Computed values

LaYC (C2/m) / r²SCAN+rVV10 / field gradient Vzz (C) 0.60 ×10²¹ V/m² / field gradient's asymmetry (C) 0.25